Computed values

Within PBEsol on HSE06 geometries, C on Al's site next to Zr on Al's site in alpha-Al2O3 (R-3c) (charge -1, spin 1/2, about C1 symmetry, nucleus: Al with 6 O at 1.81 to 1.97 Å, 2.68 Å from the atom with the most spin) (remark: this charge is never the stable one) is found to have a quadrupole coupling eQVzz/h of ²⁷Al of -2.87 MHz and a net spin on the atom (in its Voronoi cell) of 0.015 electrons. Within r²SCAN on HSE06 geometries, Ga on Zr's site next to Ga on Zr's site in monoclinic ZrO2 (P21/c) (charge -1, spin 1/2, about C1 symmetry, nucleus: O with 1 Ga at 1.91 Å and 2 Zr at 2.17 to 2.22 Å, 2.5 Å from the atom with the most spin) (remark: this charge is never the stable one; in a test radical the isotropic part was over 25% off the all-electron value) is found to have an isotropic ¹⁷O hyperfine coupling a of -32.4 MHz and an axial ¹⁷O hyperfine coupling b (A∥ = a + 2b) of -24.7 MHz. a 5-atom Zn cluster on bare Si(100), with buckled dimers (p(2×2)) (unreacted with the surface) was studied in DFT-PBEsol (remark: the same calculation in r2SCAN+rVV10 missed its lab check), where its energy of the heaped or upright form less the flat-lying form equals 0.73 eV. gaseous AsO2 (name: arsenic dioxide) was studied in binary-encounter-Bethe (BEB) theory on G0W0 levels//ωB97X-D3(BJ) (remark: not checked against measurements), where its total electron-impact ionization cross section at 100 eV equals 6.29 Å², its total electron-impact ionization cross section at 200 eV equals 5.25 Å², its total electron-impact ionization cross section at 500 eV equals 3.20 Å² and its total electron-impact ionization cross section at 1000 eV equals 1.97 Å².